Calculations on interstitial C in rock-salt PbSe (Fm-3m) with r²SCAN+rVV10 (remark: this charge state isn't settled) yield a QTAIM charge of the C atom with the defect in the 0 charge state of -0.89 e.